Simulation summary

With r2SCAN+U, we obtain for MnP₂O₇ (P6₃/m) (remark: the magnetic order is undecided) a magnetization M of 0.30 Bohr magnetons per atom.